Simulation summary

amorphous Ta<sub>2</sub>O<sub>5</sub> surface with OH at an areal density of 4.7 nm⁻², surface Ta atom (bonded to 5 O, and to Cl of the adsorbate; 1.9 Å below the adsorbate-free surface's top heavy atom) beside intact adsorbed HfCl4, at a coverage of 0.79/nm²
functional: HSE06 ΔSCF on r2SCAN+rVV10 geometries
remark: its lab check passed, but had no case like this; one small patch, and a learned potential made the glass; the surface is metastable, as it has a lower form; less sure for a transition metal in a compound
Ta 4f7/2 CLS relative to the substrate component: -0.06 eV